First-principles data

Task: estimate the HSE06@PBE result for H2CdGeO4 (Pm, #6) (biaxially strained by -3% in the (001) plane).
Answer: calculated VBM–CBM gap 3.2 eV

Task: estimate the PBE+D3(BJ) result for NaH (Fm-3m) (+2% biaxial strain in the (001) plane, other dimensions held).
Answer: calculated VBM–CBM gap 3.8 eV

Task: estimate the GW (G0W0@PBE) result for InAlN2 (P3m1, #156).
Answer: calculated VBM–CBM gap 1.7 eV
Measurements on Al0.5In0.5N (alloy, wurtzite, P63mc) find an optical gap of 2.56 eV (film, sputtered on sapphire, degenerate n-type 10^20-10^21 cm-3, Burstein-Moss shifted).

Q: What does GW (G0W0@PBEsol) give for KLaTi2O6 (P4/mmm, #123) (biaxially strained by +2.4% in the (001) plane)?
A: The calculated VBM–CBM gap is 3.2 eV.